Computed values

| crystal | system | theory | remark | O 1s core-level shift relative to the same atom in the defect-free structure [eV] |
|---|---|---|---|---|
| Si4O5N2 on Si(001) | O atom (bonded to 3 Si at 1.74 to 1.80 Å; 0.1 Å from the defect's centre; 3.0 Å into the amorphous Si4O5N2 from the interface) at an N vacancy (charge +1; 3.0 Å into the amorphous Si4O5N2 from the interface) in a stack | r²SCAN ΔSCF on HSE06 geometries | atoms' shifts narrowly missed their lab check; one small model of the interface; atoms move off their sites | 3.05 |